compound  system  functional  remark  result
bilayer H-MoTe2 at 0° twist with the stacking sequence AbA BcB  -4% in-plane biaxial strain, sites labeled bottom to top, uppercase for anions and lowercase for cations  HSE06 on r²SCAN+rVV10 geometries  not checked against measurements  splitting of the top two valence bands at K 40 meV; mean electrostatic potential at the upper layer's atoms minus the lower's -30.0 mV
ZnO (space group P63mc) with 2.08% Sb occupancy of the Zn sites (8.8×10²⁰ Sb atoms per cm³)  ordered neutral dopants, r2SCAN lattice parameters of the pristine host, site symmetry 3m, spin-orbit coupling neglected  LAK on r²SCAN geometries  not checked against measurements; another form is close in energy, and other methods may prefer it  mean energy of the Sb p level in the conduction band (above the valence band edge) 3.58 eV; bottom of the Sb p level in the conduction band (above the valence band edge) 3.51 eV; top of the Sb p level in the conduction band (above the valence band edge) 3.66 eV; filling of the Sb p level in the conduction band 0.0 %; share on Sb of the Sb p level in the conduction band 29 %
bare TiN(100) surface  reaction TiCl4 → TiCl3* + Cl* at a full inhibitor layer of acetic acid (bound by AcOH → C2H3O2* + ½ H2; 5.6 per nm²), less one molecule per cell,, lateral cell area 1.78 nm², under 10 Pa of gas  transition-state theory on optB88-vdW//r²SCAN+rVV10  not checked against measurements; from a constrained structure, not a true saddle; with estimated vibrations  Arrhenius activation energy of the reaction from the adsorbed state (250 °C) 0.56 eV; log10 of the rate constant of the reaction from the adsorbed state in s⁻¹ (250 °C) 7.7; log10 of the reverse rate constant in s⁻¹ (250 °C) 11.3; log10 of the forward rate per site in s⁻¹, ignoring the reverse reaction (250 °C) 4.2
dissociation of cyclo[CH2CH2CH2CH2CH2CH2CH2CH2]* into cyclo[CH2CH2CH2CH2CH2CH2CH2CH]* and H* on the Si-terminated IrSi(011) surface (axes b < a < c)  -  harmonic transition-state theory on rev-vdW-DF2  this method missed its lab check on barriers  log10 of the forward rate constant in s⁻¹ (200 °C) 2.5; log10 of the forward rate constant in s⁻¹ (300 °C) 4.2; log10 of the forward rate constant in s⁻¹ (400 °C) 5.4; log10 of the backward rate constant in s⁻¹ (300 °C, per site at unit coverages) 1.2; log10 of the reaction probability per collision from the gas (300 °C) -6.8